Computed values

Within r2SCAN meta-GGA, CaNi12 intermetallic [I4/mmm, tetragonal] is found to have a number of electrons in occupied 3d states per Ni atom of 8.8 and a band center ε_3d − EF of occupied Ni states of -2.29 eV.